Calculated properties

formula & space group & system & theory & remark & result \\
\hline
Al4 Cu3 Ru1 & Cmmm & - & hybrid DFT (HSE06) & - & N(E) within ~0.2 eV of E$_{F}$ 0.249 states/eV per atom \\
La1 Ni1 Si2 & R3m & - & DFT (r2SCAN) & - & N(E) within ~0.2 eV of E$_{F}$ 0.464 states/eV per atom; average electron speed at the Fermi level 4.173 10⁵ m/s; free-carrier plasma energy averaged over all directions 3.657 eV; ω$_{p}$ (basal plane) 3.836 eV; ω$_{p}$ ∥ c 3.268 eV; ρ × λ (directional average) 18.06 10⁻¹⁶ Ω m² \\
CaLa2Ga3 & P4/mmm & +1.2% uniaxial strain along [001] & DFT (r2SCAN) & - & N(E) within ~0.2 eV of E$_{F}$ 0.700 states/eV per atom; E$_{strained}$ − E$_{unstrained}$ 0.658 meV/atom; uniaxial stress (tension positive) 0.427 GPa \\
Fe1 Ir1 Ni1 & I4mm & - & BLYP & - & N(E) within ~0.2 eV of E$_{F}$ 1.189 states/eV per atom; average electron speed at the Fermi level 3.318 10⁵ m/s; spin polarisation in the vicinity of the Fermi level 8.41 %; largest local magnetic moment (spin contribution) 2.320 μB \\
Al2 C2 Hf1 V3 & P3m1 & - & DFT-PBEsol & - & N(E) within ~0.2 eV of E$_{F}$ 0.505 states/eV per atom; VRH shear modulus G 126.6 GPa; Hill-averaged Young's modulus 303.8 GPa; elastic constant C$_{11}$ 332.3 GPa; elastic constant C$_{12}$ 76.06 GPa; elastic constant C$_{13}$ 99.41 GPa \\
Ti4HfC4 & I4/m & - & DFT (LDA) & - & N(E) within ~0.2 eV of E$_{F}$ 0.289 states/eV per atom \\
CeHCl2 & P63/mmc & - & rVV10 & - & N(E) within ~0.2 eV of E$_{F}$ 1.546 states/eV per atom; spin polarisation in the vicinity of the Fermi level 100 %; largest local magnetic moment (spin contribution) 0.897 μB \\
Pd1 Sr1 Zn1 & P$\bar{6}$m2 & - & MS2 & doubtful: the cell isn't fully relaxed & N(E) within ~0.2 eV of E$_{F}$ 2.591 states/eV per atom; average electron speed at the Fermi level 1.148 10⁵ m/s \\